{"formula": "ZrPtS4", "sg": "C2/m", "case": "-1.6% uniaxial deformation along [001]", "xc": "rVV10", "lattice constant a [Å]": 12.72, "lattice constant b [Å]": 3.663, "c [Å]": 5.933, "mass per unit volume [g/cm³]": 5.390, "average distance from each atom to its closest neighbor [Å]": 2.486, "min. Zr–1NN distance [Å]": 2.574}
{"formula": "MoB2", "sg": "P6_3/mmc", "xc": "DFT-PBE", "lattice constant a [Å]": 3.018, "c [Å]": 13.96, "mass per unit volume [g/cm³]": 7.094, "average distance from each atom to its closest neighbor [Å]": 1.938, "shortest Mo–X distance (X any atom) [Å]": 2.217, "measured": "MoB2 (phase not stated): density = 7.8 g/cm³"}
{"formula": "CaMnSb2", "sg": "I4/mmm", "case": "at 8 GPa", "xc": "DFT (r2SCAN)", "lattice constant a [Å]": 4.196, "c [Å]": 20.63, "mass per unit volume [g/cm³]": 6.192, "average distance from each atom to its closest neighbor [Å]": 2.873, "measured": "CaMnSb2 (SrZnSb2 type, Pnma) at ambient pressure: density = 5.43 g/cm³ (single crystal, X-ray density, X-ray diffraction)"}
{"formula": "WTiRu2O8", "sg": "P2/m", "xc": "DFT (r2SCAN)", "lattice constant a [Å]": 4.751, "lattice constant b [Å]": 2.863, "c [Å]": 9.486, "mass per unit volume [g/cm³]": 7.232, "average distance from each atom to its closest neighbor [Å]": 1.945, "lattice parameter β (conventional cell) [degrees]": 90.39}